First-principles data

compound	system	method	remark	C_Q(¹⁷O) [MHz]	quadrupole asymmetry parameter η
low-density non-crystalline InGaZnO4 (mass density 5.53 g/cm³)	O atom (bonded to 2 Ga and 1 Zn; 2.85 Å from the defect) at an O vacancy holding one H (charge +1; as H on metal; the missing O was bonded to 1 In, 2 Ga and 1 Zn; nearest metals Ga at 1.7 Å, In at 2.5 Å, Ga at 2.6 Å, Zn at 2.7 Å and Ga at 3.4 Å)	DFT-r2SCAN	such values missed their lab check; a learned potential made the glass	5.26	0.56